DFT results

LDA predicts that silicon-doped HfO<sub>2</sub>, monoclinic P21/c polymorph, 6.25% cation-site doping (-1% biaxial strain relative to the polar phase's (111) plane, lowest-energy orientation for this phase, one Hf<sub>30</sub>Si<sub>2</sub>O<sub>64</sub> SQS cell) (remark: not checked against measurements; the monoclinic phase is strongly distorted) has an energy above the polar Pca2_1 film of 0.5 meV per formula unit.

r2SCAN on PBEsol geometries gives Ru-site Zr at an ⟨a⟩ edge dislocation of the prismatic slip system in Ru [P6<sub>3</sub>/mmc, no. 194] (Burgers vector b = 1/3⟨11-20⟩, dislocation line ∥ [0001], glide plane (1-100), defect spacing along the line 8.5 Å) (remark: this method missed its lab check in other metals) an E<sub>b</sub> to the dislocation, positive if attractive of 2.40 eV.